{"compound": "a free-standing (211) film of 3 cation layers cut from antipolar orthorhombic (Pbca) ZrO2", "system": "indexed on a 10.1 × 5.3 × 5.1 Å cell, bare", "method": "r2SCAN+rVV10", "remark": "not checked against measurements", "diagonal component of the surface stress tensor along the 7.32 Å cell edge (tension positive) [N/m]": 3.53, "surface stress component perpendicular to the 7.32 Å axis (positive in tension) [N/m]": 3.66, "abs. shear surface stress (along the 7.32 Å cell axis) [N/m]": 0.13}